DFT results

BaSrCdLaTe<sub>4</sub> (P2/m); DFT-PBEsol; calculated band gap: 0.00 eV